Simulation summary

Calculations on CaMgAu (Pnma) with the Boltzmann equation for a metal (r2SCAN, scaled by Ziman's formula, with PBEsol's spin-orbit correction) yield a phonon-limited resistivity at 77 K by Ziman's formula in r2SCAN, with any correction for spin-orbit coupling of 3.65 μΩ cm.
Calculations on Ba2Ag2Sn (Immm) (spin-orbit: if heavy) with the Boltzmann equation for a metal (r2SCAN, scaled by Ziman's formula, with PBEsol's spin-orbit correction) yield a phonon-limited resistivity at 77 K by Ziman's formula in r2SCAN, with any correction for spin-orbit coupling of 12.09 μΩ cm.
With the Boltzmann equation for a metal (r2SCAN, scaled by Ziman's formula, with PBEsol's spin-orbit correction), we obtain for BaPb6Sn2 (P4/mmm) a phonon-limited resistivity at 77 K by Ziman's formula in r2SCAN, with any correction for spin-orbit coupling of 26.26 μΩ cm.
With the Boltzmann equation for a metal (r2SCAN, scaled by Ziman's formula, with PBEsol's spin-orbit correction), we obtain for tetragonal Nb2ReB2 (P4/mbm) a phonon-limited resistivity at 77 K by Ziman's formula in r2SCAN, with any correction for spin-orbit coupling of 2.10 μΩ cm.
Calculations on rhombohedral TiW7 (R-3m) (spin-orbit: if heavy) with the Boltzmann equation for a metal (r2SCAN, scaled by Ziman's formula, with PBEsol's spin-orbit correction) yield a phonon-limited resistivity at 77 K by Ziman's formula in r2SCAN, with any correction for spin-orbit coupling of 0.82 μΩ cm.
With the Boltzmann equation for a metal (r2SCAN, scaled by Ziman's formula, with PBEsol's spin-orbit correction), we obtain for rhombohedral PtTe (R-3m) a phonon-limited resistivity at 77 K by Ziman's formula in r2SCAN, with any correction for spin-orbit coupling of 3.09 μΩ cm.
Calculations on hexagonal HfZr3N4 (P-6m2) (spin-orbit: if heavy) with the Boltzmann equation for a metal (r2SCAN, scaled by Ziman's formula, with PBEsol's spin-orbit correction) yield a phonon-limited resistivity at 77 K by Ziman's formula in r2SCAN, with any correction for spin-orbit coupling of 2.67 μΩ cm.
Calculations on tetragonal Hf4ZrC5 (I4/m) with the Boltzmann equation for a metal (r2SCAN, scaled by Ziman's formula, with PBEsol's spin-orbit correction) yield a phonon-limited resistivity at 77 K by Ziman's formula in r2SCAN, with any correction for spin-orbit coupling of 1.03 μΩ cm.
With the Boltzmann equation for a metal (r2SCAN, scaled by Ziman's formula, with PBEsol's spin-orbit correction), we obtain for tetragonal TaMo2B2 (P4/mbm) a phonon-limited resistivity at 77 K by Ziman's formula in r2SCAN, with any correction for spin-orbit coupling of 4.32 μΩ cm.
Calculations on cubic PaSc3Pd12 (Im-3m) (spin-orbit: if heavy) with the Boltzmann equation for a metal (r2SCAN, scaled by Ziman's formula, with PBEsol's spin-orbit correction) yield a phonon-limited resistivity at 77 K by Ziman's formula in r2SCAN, with any correction for spin-orbit coupling of 2.11 μΩ cm.
Calculations on orthorhombic YIrGe (Pnma) with the Boltzmann equation for a metal (r2SCAN, scaled by Ziman's formula, with PBEsol's spin-orbit correction) yield a phonon-limited resistivity at 77 K by Ziman's formula in r2SCAN, with any correction for spin-orbit coupling of 11.91 μΩ cm.
Calculations on orthorhombic Y2SnSe (Cmcm) with the Boltzmann equation for a metal (r2SCAN, scaled by Ziman's formula, with PBEsol's spin-orbit correction) yield a phonon-limited resistivity at 77 K by Ziman's formula in r2SCAN, with any correction for spin-orbit coupling of 12.19 μΩ cm.
With the Boltzmann equation for a metal (r2SCAN, scaled by Ziman's formula, with PBEsol's spin-orbit correction), we obtain for orthorhombic NaAc3Se4 (Cmmm) (spin-orbit: if heavy) a phonon-limited resistivity at 77 K by Ziman's formula in r2SCAN, with any correction for spin-orbit coupling of 12.71 μΩ cm.
Calculations on trigonal Hf6ON2 (P-31m) (spin-orbit: if heavy) with the Boltzmann equation for a metal (r2SCAN, scaled by Ziman's formula, with PBEsol's spin-orbit correction) yield a phonon-limited resistivity at 77 K by Ziman's formula in r2SCAN, with any correction for spin-orbit coupling of 6.07 μΩ cm.
With the Boltzmann equation for a metal (r2SCAN, scaled by Ziman's formula, with PBEsol's spin-orbit correction), we obtain for rhombohedral Hf4TiC5 (R-3m) (spin-orbit: if heavy) a phonon-limited resistivity at 77 K by Ziman's formula in r2SCAN, with any correction for spin-orbit coupling of 1.08 μΩ cm.
With the Boltzmann equation for a metal (r2SCAN, scaled by Ziman's formula, with PBEsol's spin-orbit correction), we obtain for tetragonal Pt5Au4 (I4/mmm) a phonon-limited resistivity at 77 K by Ziman's formula in r2SCAN, with any correction for spin-orbit coupling of 2.43 μΩ cm.
Calculations on Pt3Ag4 (R-3m) (spin-orbit: if heavy) with the Boltzmann equation for a metal (r2SCAN, scaled by Ziman's formula, with PBEsol's spin-orbit correction) yield a phonon-limited resistivity at 77 K by Ziman's formula in r2SCAN, with any correction for spin-orbit coupling of 1.04 μΩ cm.
Calculations on tetragonal LaIrGeSi2 (I4mm) with the Boltzmann equation for a metal (r2SCAN, scaled by Ziman's formula, with PBEsol's spin-orbit correction) yield a phonon-limited resistivity at 77 K by Ziman's formula in r2SCAN, with any correction for spin-orbit coupling of 4.04 μΩ cm.
With the Boltzmann equation for a metal (r2SCAN, scaled by Ziman's formula, with PBEsol's spin-orbit correction), we obtain for Sc3SnN2 (P63/mmc) a phonon-limited resistivity at 77 K by Ziman's formula in r2SCAN, with any correction for spin-orbit coupling of 1.60 μΩ cm.
Calculations on orthorhombic TaPd2 (Immm) with the Boltzmann equation for a metal (r2SCAN, scaled by Ziman's formula, with PBEsol's spin-orbit correction) yield a phonon-limited resistivity at 77 K by Ziman's formula in r2SCAN, with any correction for spin-orbit coupling of 3.03 μΩ cm.
With the Boltzmann equation for a metal (r2SCAN, scaled by Ziman's formula, with PBEsol's spin-orbit correction), we obtain for omega-Hf a phonon-limited resistivity at 77 K by Ziman's formula in r2SCAN, with any correction for spin-orbit coupling of 8.13 μΩ cm.
With the Boltzmann equation for a metal (r2SCAN, scaled by Ziman's formula, with PBEsol's spin-orbit correction), we obtain for tetragonal CaAg2Au4 (I4/mmm) a phonon-limited resistivity at 77 K by Ziman's formula in r2SCAN, with any correction for spin-orbit coupling of 2.79 μΩ cm.
Calculations on hexagonal HfNbInC (P63mc) (spin-orbit: if heavy) with the Boltzmann equation for a metal (r2SCAN, scaled by Ziman's formula, with PBEsol's spin-orbit correction) yield a phonon-limited resistivity at 77 K by Ziman's formula in r2SCAN, with any correction for spin-orbit coupling of 4.11 μΩ cm.
With the Boltzmann equation for a metal (r2SCAN, scaled by Ziman's formula, with PBEsol's spin-orbit correction), we obtain for hexagonal Hf3Cu4Ge2 (P-62m) a phonon-limited resistivity at 77 K by Ziman's formula in r2SCAN, with any correction for spin-orbit coupling of 10.92 μΩ cm.
With the Boltzmann equation for a metal (r2SCAN, scaled by Ziman's formula, with PBEsol's spin-orbit correction), we obtain for monoclinic HfZr2C2 (C2/c) a phonon-limited resistivity at 77 K by Ziman's formula in r2SCAN, with any correction for spin-orbit coupling of 3.02 μΩ cm.
Calculations on trigonal Ba2Pt3 (P-3m1) (spin-orbit: if heavy) with the Boltzmann equation for a metal (r2SCAN, scaled by Ziman's formula, with PBEsol's spin-orbit correction) yield a phonon-limited resistivity at 77 K by Ziman's formula in r2SCAN, with any correction for spin-orbit coupling of 7.08 μΩ cm.
With the Boltzmann equation for a metal (r2SCAN, scaled by Ziman's formula, with PBEsol's spin-orbit correction), we obtain for ThNbSi3 (P63/mmc) a phonon-limited resistivity at 77 K by Ziman's formula in r2SCAN, with any correction for spin-orbit coupling of 3.65 μΩ cm.
Calculations on 1T-TiTe2 (P-3m1) with the Boltzmann equation for a metal (r2SCAN, scaled by Ziman's formula, with PBEsol's spin-orbit correction) yield a phonon-limited resistivity at 77 K by Ziman's formula in r2SCAN, with any correction for spin-orbit coupling of 17.54 μΩ cm.
With the Boltzmann equation for a metal (r2SCAN, scaled by Ziman's formula, with PBEsol's spin-orbit correction), we obtain for tetragonal Hf2PdSb3 (P-4m2) a phonon-limited resistivity at 77 K by Ziman's formula in r2SCAN, with any correction for spin-orbit coupling of 8.74 μΩ cm.
Calculations on Ta3Mo (Cmmm) with the Boltzmann equation for a metal (r2SCAN, scaled by Ziman's formula, with PBEsol's spin-orbit correction) yield a phonon-limited resistivity at 77 K by Ziman's formula in r2SCAN, with any correction for spin-orbit coupling of 2.45 μΩ cm.
With the Boltzmann equation for a metal (r2SCAN, scaled by Ziman's formula, with PBEsol's spin-orbit correction), we obtain for cubic Ti7TaC8 (Fm-3m) a phonon-limited resistivity at 77 K by Ziman's formula in r2SCAN, with any correction for spin-orbit coupling of 0.68 μΩ cm.
Calculations on tetragonal La2Te (I4/mmm) with the Boltzmann equation for a metal (r2SCAN, scaled by Ziman's formula, with PBEsol's spin-orbit correction) yield a phonon-limited resistivity at 77 K by Ziman's formula in r2SCAN, with any correction for spin-orbit coupling of 14.86 μΩ cm.